Simulation summary

We ran r2SCAN on Ga3Mg10Zn3 [P-62m, hexagonal] and found that its plasma energy is 4.72 eV, its r.m.s. Fermi speed is 6.92 ×10⁵ m/s, its resistivity–mean free path product (ρλ) is 16.2 ×10⁻¹⁶ Ω m², its lowest Drude plasma frequency is 4.59 eV, its Drude plasma energy (maximum over directions) is 4.98 eV and its resistivity scaling figure of merit ρλ for the best axis is 14.2 ×10⁻¹⁶ Ω m².
When Ba4TeSe2S [Imma] is calculated with r2SCAN+rVV10, the VB1–VB2 splitting is 0.00 eV.
We ran r2SCAN on CrFeSiV [F-43m, cubic] and found that its mean atomic volume is 11 A^3/atom.
We ran r2SCAN+rVV10 on NpSe3 [P2_1/m, monoclinic] and found that its magnetic moment per atom is 0.0 μB per atom.